Computed values

MACE-MPA-0+D3(BJ) (machine-learned potential) run on Pb2TiHfO6 (Amm2, no. 38), under an applied pressure of 3 GPa finished: volume = 13.2 Å³ per atom
PBE run on InAl2Sb3 (P1, no. 1) (remark: doubtful: it relaxed to a cell whose proportions differ from the given one's by over 8%) finished: computed smallest direct gap = 0.522 eV
MACE-MPA-0 (machine-learned potential) run on ZrSiN2O (Cm, no. 8) finished: volume = 14.8 Å³ per atom
RPBE run on Cd3HgSTe3 (Pm) finished: energy of formation = -0.43 eV per atom
HSE06@PBE run on 4H-SiC, under an applied pressure of 9 GPa finished: computed smallest direct gap = 4.468 eV [measured: SiC (3C, F-43m) at ambient pressure: smallest direct gap 6.0 eV (298 K)]
PBEsol run on WTeSe, 2D sheet, cell parameters taken from WTeS finished: ionization potential = 4.76 eV
LAK run on Ag5AuIn2 (C222, no. 21), +1.6% [010] uniaxial strain finished: computed band gap = 0.00 eV
MACE-MPA-0 (machine-learned potential) run on TaVSe5 (I4mm), at 1.5 GPa finished: volume = 36.0 Å³ per atom